Crystal, Symmetry, System, Functional, Remark, Result
Mo2 Ni1 Ru3, No. 187, +6.75% [11-20]/[1-100] shear strain, r²SCAN, -, density of states N(E) averaged over approximately EF ± 0.2 eV 1.008 states/eV per atom; degree of spin polarisation around EF -14.38 %; largest single-site spin moment (m_max) 0.635 μB
Cd3 Se1 Te5 Zn3, No. 156, at a pressure of 1.5 GPa, PET-MAD-S 1.6 (machine-learned potential), -, atomic volume 29.8 A^3/atom
Al6 Ni3 Rh1, No. 38, -, r²SCAN, -, density 5.707 g/cm3; average nearest-neighbor distance ⟨dNN⟩ 2.488 Å; lattice parameter along the a axis 4.273 Å; b lattice parameter 4.272 Å; unit cell dimension c 14.05 Å; average distance between Ni and its 8 nearest neighbours 2.523 Å
Ni5GeGa, P4/mmm, -, r²SCAN, -, density 8.616 g/cm3; average nearest-neighbor distance ⟨dNN⟩ 2.403 Å; lattice parameter along the a axis 3.611 Å; unit cell dimension c 6.442 Å; average distance from the Ga site to its 8 nearest neighbors 2.381 Å
ordered HgSe0.4Te0.6, No. 160, -, PBEsol, -, bulk modulus B0 45 GPa
Ga3InNAs3, Pmm2, -, r2SCAN+SOC, -, atomic volume 20.6 A^3/atom
Pd1 Rh1 V1 W1, No. 47, -, r²SCAN, without LO-TO splitting, highest Γ-point phonon frequency 248 cm⁻¹
Ga3 In3 S1 Se5, No. 8, -, rVV10, -, lowest optical phonon frequency at Γ (imaginary shown as negative) 42.54 cm⁻¹
Cd2 Hg2 Mg1 S6 Zn1, No. 8, "-3% biaxial strain in (001), no Poisson relaxation", PET-OMAD-S (machine-learned potential), -, strain energy 18.74 meV atom⁻¹; mean in-plane stress (negative in compression) -4.528 GPa
Sb1 Sc2 Se1, No. 123, -, PBEsol, -, ΘD (elastic) 339.2 K
Mg1 Pb1 Se1 Te1, No. 160, -, PBEsol, -, lowest optical phonon frequency at Γ (imaginary shown as negative) 64.04 cm⁻¹
Cs1 Ge1 I6 Sb1, No. 149, -, HSE06, -, theoretical band gap 3.02 eV